Crystal & Symmetry & System & Functional & Remark & Result \\
\hline
CH$_{3}$NC(CH$_{3}$)NCH$_{2}$ on the (111) surface of nickel & - & - & RPBE//rev-vdW-DF2 & the same calculation in rev-vdW-DF2 missed its lab check & adsorption energy E$_{ads}$ (negative = bound) -1.01 eV; formation energy taking CH$_{4}$(g), NH$_{3}$(g) and H$_{2}$(g) as reference states 5.77 eV \\
amorphous HfO2 with 6.7 OH per nm² & - & (cyclopentadienyl)tris(dimethylamido)hafnium adsorbed on a full inhibitor layer of trimethoxy(propyl)silane (bound by Si(nPr)(OMe)3 + H* → SiC5H13O2* + CH4O; 2.5 per nm²), less one molecule per cell,, 1.19 nm² cell & r2SCAN+rVV10 & one patch of a glass that a learned potential made & shortest distance from the molecule's C to an inhibitor's H 2.66 angstrom; height of the precursor Hf atom above the topmost heavy atom of the undisturbed layer 0.8 angstrom; total Bader charge of the adsorbed molecule 0.02 e \\
PO* → O* + P* on Mo(110) & - & - & r2SCAN+rVV10//rev-vdW-DF2 & not checked against measurements & ΔE of reaction with adsorbates at infinite separation -1.97 eV \\
a-In-Zn-O (cation ratio In:Zn = 1:1) & - & Zn atom (bonded to 4 O; 3.44 Å from the defect) at interstitial H (charge +1; as a hydroxyl; nearest metals In at 2.3 Å, Zn at 2.5 Å, In at 2.6 Å, In at 2.6 Å and In at 2.9 Å) & HSE06 on r2SCAN geometries & such values missed their lab check; a learned potential made the glass & zinc-67 quadrupolar coupling C_Q 32.9 MHz \\
Ca + Xe system (two neutral atoms in free space) & - & lowest unrestricted SCF solution located & scalar-relativistic r2SCAN & - & ⟨S²⟩ value at R = 1.2 Å 6.01; ⟨S²⟩ value at R = 1.3 Å 1.00; ⟨S²⟩ value at R = 1.4 Å 2.00; ⟨S²⟩ value at R = 1.5 Å 0.00; ⟨S²⟩ value at R = 1.6 Å 0.00; ⟨S²⟩ value at R = 1.8 Å 0.00 \\
amorphous SiO$_{2}$ surface with an OH density of 4.1 nm⁻² & - & etch step (*O)2SiF(OH) + HCl(g) → (*O)SiClF(OH) + *OH (HCl breaking the Si-O back bond), one Si at the site coordinated before the step to F at 1.59 Å and O at 1.59, 1.61 and 1.63 Å, 1.45 nm² simulation cell & ωB97M-V//r2SCAN+rVV10 & r2SCAN+rVV10 missed its lab check on barriers; one patch of a glass that a learned potential made; one site of one small amorphous model; the reference surface relaxed to a lower form; the surface is metastable, as it has a lower form & forward activation barrier starting from the adsorbed reactant 1.31 eV; E$_{TS}$ − E$_{separated}$ reactants 0.89 eV; E$_{b}$,rev 0.59 eV \\
w-GaN:B with B at 8.33% of cation sites & - & (0001) thin film under -3% biaxial strain, one quasirandom Ga$_{44}$B$_{4}$N$_{48}$ supercell & r2SCAN+rVV10 & not checked against measurements; functionals disagree widely & piezoelectric coupling coefficient k$_{t}$^2 0.0 % \\
PdTl$_{2}$ & I4/mcm, no. 140 & geometry optimized at the r²SCAN level & r2SCAN + Boltzmann transport with a constant relaxation time & this method missed its lab check on Hall coefficients for a constant mean free path; the mean Hall coefficient's sign depends on the scattering that is assumed & weak-field ordinary Hall coefficient at 295 K with the magnetic field along the a axis 0.824 ×10⁻¹⁰ m³/C; initial slope dρ_H/dB of the ordinary Hall resistivity at 295 K for B ∥ c (negative if electron-like) -0.834 ×10⁻¹⁰ m³/C; ordinary R$_{H}$ at 295 K (low-field limit, directional average, negative if electron-like) 0.272 ×10⁻¹⁰ m³/C \\
free-standing (100) slab of polar orthorhombic (Pca21) ZrO$_{2}$ with 8 cation layers & - & top and bottom surfaces each with 2 adsorbed H$_{2}$O per 26 Å² cell, polar direction c & one-shot HSE06 on r2SCAN+rVV10 orbitals and geometries & not checked against measurements & total energy referenced to the bulk monoclinic (P21/c) crystal and isolated H$_{2}$O molecules at T = 0 K 60.5 meV per cation; energy of the parent bulk crystal relative to the bulk monoclinic (P21/c) phase 62.4 meV per cation \\
parallel bilayer of SnS2 on ZrS2 in AbC CaB stacking & - & site order bottom to top, uppercase = anion, coherently strained layers & HSE06-D3(BJ) on r2SCAN+rVV10 geometries & not checked against measurements & electrostatic potential offset between vacuum plateaus (top minus bottom) 74.9 mV \\
aluminium & Fm$\bar{3}$m, no. 225 & freestanding [100]-oriented nanowire, 1.27 nm in diameter,, 32 atoms/cell, 300 K, I ∥ wire axis & PBEsol on rescaled r2SCAN geometries & not checked against measurements & G$_{ball}$ 21.7 G₀; ballistic conductance normalised to cross-sectional area 1.30 ×10¹⁵ S/m²; ratio of ballistic conductance per cross-sectional area to that of the bulk 0.843; conductivity ratio σ/σ$_{bulk}$ assuming equal, constant relaxation times 0.583 \\
non-crystalline La$_{2}$Si$_{2}$O$_{7}$ & - & reaction La-O + HF → La-F + H-O of one molecule with one La-O bond, at one 2.45 Å bond picked as typical, with the attacked La bonded to 7 O, and the leaving O to 1 Si and 2 La at angles of 97° and 145° to the bond, in the product & r2SCAN+rVV10 & a learned potential made the glass; other bonds change too; the molecule falls apart with no barrier & QTAIM charge of the attacked La center 2.20 e; net atomic charge of the leaving O from Bader analysis -1.50 e; Bader charge of the fluorine from the molecule -0.80 e; net Bader charge on the transferring H 0.65 e \\
metallic rhodium & Fm$\bar{3}$m, no. 225 & complex formed by two interstitial oxygen atoms, supercell size: 108 sites & RPBE on rescaled r2SCAN geometries & not checked against measurements; the interaction reaches far, so further shells and periodic images may matter & E$_{b}$ of the most stable configuration found (E$_{b}$ > 0 for attraction) 0.298 eV \\
tetragonal (P42/nmc) ZrO2 with Zn on 3.12% of the cation sites and compensating vacancies on 1.56% of the O sites & - & clamped to the polar phase's (111) plane at 0% biaxial strain, in its own lowest orientation, one quasi-random Zr31ZnO63 cell & r2SCAN+rVV10 & - & volumetric mass density 6.022 g/cm3; ω$_{eff}$ of the polar phonons 211 cm^-1 \\
bare copper(111) & - & reaction BuNH2 → C4H10N* + H* (by N-H scission; BuNH2 = butylamine), 0.88 nm² surface unit cell & r2SCAN+rVV10 & not checked against measurements & adsorbed-product state energy with respect to the isolated reactants (with annealing of the surface) -0.77 eV \\
MgCl$_{2}$ surface with (10$\bar{1}$4) orientation & - & reaction Mg* + Cl* + CH3OH(g) → Mg(OCH3)* + HCl(g) at a top Mg atom (originally bonded to 5 Cl), surface unit cell of 1.56 nm² & r2SCAN+rVV10 & not checked against measurements & energy change on ligand uptake 0.22 eV \\
elementary step HCN* + * → CN* + H* on tetragonal WSi$_{2}$(112) with Si termination & - & - & RPBE//rev-vdW-DF2 & - & saddle-point energy with respect to the gaseous reactant 0.28 eV \\
w-AlN:Er with Er at 4.17% of cation sites & - & zero pressure, one Al$_{46}$Er$_{2}$N$_{48}$ SQS & r2SCAN+rVV10 & - & ECN(Al) 4.0; mean bond length around Al 1.894 angstrom; ECN(Er) 4.0; mean bond length around Er 2.162 angstrom; ECN(N) 3.9; mean bond length around N 1.897 angstrom \\
clean (0001) surface of ruthenium & - & surface Ru atom (bonded to H and 9 Ru, and to C and Si of the adsorbate; 0.1 Å above the adsorbate-free surface's top heavy atom) beside reacted SiMe3Cl (split into C3H9Si (on Ru) and Cl (on Ru)), areal coverage of 0.99 per square nanometer & r2SCAN on r2SCAN+rVV10 geometries & other products may be lower & ground-state Bader charge of Ru 0.02 e; Bader charge of Ru with the core hole (hole charge included) -0.24 e \\
OH-terminated amorphous InGaZnO$_{4}$ (6.9 OH nm⁻²) & - & intact adsorbed MgCp2, areal coverage of 0.86 per square nanometer & r2SCAN on r2SCAN+rVV10 geometries & one small patch, and a learned potential made the glass; the surface is metastable, as it has a lower form; partly dissociated, with a bond stretched by over 18%; a bond of the surface opens & adsorbate-induced VL shift vs. the surface before adsorption 0.38 eV \\
gaseous AlMeCl2 & - & name: dichloro(methyl)aluminium & binary-encounter-Bethe (BEB) theory on Hartree-Fock orbitals with an ωB97M-V threshold & not checked against measurements & electron-impact TICS at 100 eV 11.1 Å²; electron-impact TICS at 200 eV 8.55 Å²; electron-impact TICS at 500 eV 4.88 Å²; electron-impact TICS at 1000 eV 2.92 Å² \\
amorphous Al$_{2}$O$_{3}$ surface with an OH density of 7.2 nm⁻² & - & bis(ethylbenzene)molybdenum adsorbed on a full inhibitor layer of butylphosphonic acid (bound by BuPO3H2 + OH* → PC4H10O3* + H2O; 5.4 per nm²), supercell area 1.11 nm², p$_{gas}$ = 10 Pa & transition-state theory on r2SCAN+rVV10 & not checked against measurements; crowded by its periodic images; one patch of a glass that a learned potential made; the reference layer relaxed to a lower form; the slab has a lower form; with estimated vibrations & log10(equilibrium coverage) of the molecularly adsorbed species at 250 °C, as a fraction of sites and with reactions neglected -7.9 \\
ZnTe & F-43m & Y on Zn's site & r2SCAN+rVV10 with HSE06 band edges & the carriers may be the host's own; spin-orbit coupling matters here, and is left out; less sure for a partly filled d or f shell; this method missed its lab check & (−/+) transition level above the valence band 2.06 eV; (−/+) transition level below the conduction band 0.27 eV \\
w-Al$_{0.67}$Sc$_{0.33}$N:(Be,O) with Be substituting 2.08% of cations and O substituting 2.08% of anions & - & zero stress, one Al$_{31}$Sc$_{16}$BeN$_{47}$O special quasirandom structure (SQS), single-domain & DFT-LDA & not checked against measurements & 33 component of the piezoelectric stress tensor e 2.95 C/m2; 31 component of the piezoelectric stress tensor e -0.73 C/m2; 15 component of the piezoelectric stress tensor e -0.23 C/m2; piezoelectric stress constant e$_{31}$,f of a clamped thin film -2.92 C/m2 \\
perovskite-phase KTaO$_{3}$ & - & film orientation: (001), biaxial strain: -3%, SG: P4mm & r2SCAN+rVV10 & not checked against measurements; functionals give different space groups & oxygen character of the valence-band-edge states 1; Ta contribution to the conduction band minimum 0.94 \\
o-phase Hf$_{0.5}$Zr$_{0.5}$O$_{2}$(100) on an amorphous SiO$_{2}$ layer & - & O atom (bonded to 3 Si at 1.80 to 1.86 Å; 4.7 Å from the defect's centre; 4.7 Å into the amorphous SiO2 from the interface) at an O vacancy (charge +2; 4.6 Å into the amorphous SiO2 from the interface) in a stack & HSE06 hybrid DFT & one small model of the interface; the alloy is an ordered stand-in; atoms move off their sites & ground-state IAO charge of O -0.84 e \\
polar Pca2₁ phase of Hf$_{0.5}$Zr$_{0.5}$O$_{2}$ with 18.8 cat.% Er and compensating vacancies on 4.69% of O sites & - & zero pressure, one Hf$_{13}$Zr$_{13}$Er$_{6}$O$_{61}$ SQS & r2SCAN meta-GGA & the polar phase is strongly distorted; a more distorted form of the stress-free polar phase is lower & one third of the trace of the static dielectric tensor at fixed strain 25.6; static dielectric tensor component ε$_{11}$ at fixed strain, with 1 along the long axis a 21.3; ε$_{22}$^S (static) 24.6; low-frequency dielectric constant along [001], the polar axis, at constant strain 30.9 \\
aqueous-phase scission of the silicon–tin bond in SiH$_{2}$(OH)-SnH$_{3}$ (a molecular model for SiGeSn) by the HF$_{2}$⁻ ion & - & explicit solvation by 3 extra waters, 1 molar etchant, direct channel, not via an adduct & DLPNO-CCSD(T)/CBS//B3LYP-D4 plus ωB97M-V/SMD solvation & this method missed its lab check; the change with temperature is unreliable & log10 k (Eyring, per bond, k in s⁻¹, 80 °C, 1 M etchant) 1.2 \\
(0001)-oriented β-Si$_{3}$N$_{4}$ surface exposing 6.0 Si-H sites/nm² and 6.0 NH sites/nm² & - & aniline adsorbed, 1.50 nm² surface unit cell & transition-state theory on ωB97M-V//r2SCAN+rVV10 & not checked against measurements & Arrhenius parameter E$_{a}$ of molecular desorption at 250 °C 0.59 eV; log10(k$_{des}$/s⁻¹) for molecular desorption at 150 °C 9.8; log10(k$_{des}$/s⁻¹) for molecular desorption at 250 °C 11.2; log10(k$_{des}$/s⁻¹) for molecular desorption at 350 °C 12.1; log10(k$_{des}$/s⁻¹) for molecular desorption at 450 °C 12.7 \\
polar Pca2₁ phase of Hf$_{0.5}$Zr$_{0.5}$O$_{2}$ with 6.25 cat.% Sr and compensating vacancies on 3.12% of O sites & - & (111) thin film under +2% biaxial strain, one quasirandom Hf$_{15}$Zr$_{15}$Sr$_{2}$O$_{62}$ supercell & r2SCAN+rVV10 & - & volume/cation 34.72 Å3; average anion off-centering along the polar direction, relative to the fluorite sites 0.252 angstrom; σ$_{in}$-plane, mean (+ tensile, − compressive) 5.7 GPa \\
Mn + Cd system (two neutral atoms in free space) & - & lowest state found, E(AB) − E(A) − E(B) & scalar-relativistic MP2 & not checked against measurements & interaction energy at a separation of 2.4 Å 0.782 eV; interaction energy at a separation of 2.6 Å 0.324 eV; interaction energy at a separation of 2.8 Å 0.104 eV; interaction energy at a separation of 3 Å 0.011 eV \\
polar orthorhombic (Pca21) ZrO2 with Ti on 6.25% of the cation sites & - & (111) film at -3% biaxial strain, one quasi-random Zr30Ti2O64 cell, single domain, axis 1 the long one and 3 along the polarization as counted from fluorite & r2SCAN+rVV10 & not checked against measurements & 33 component of the piezoelectric stress tensor e -2.77 C/m2; 31 component of the piezoelectric stress tensor e -1.43 C/m2; 32 component of the piezoelectric stress tensor e -2.51 C/m2; 15 component of the piezoelectric stress tensor e -0.21 C/m2; 24 component of the piezoelectric stress tensor e 0.83 C/m2 \\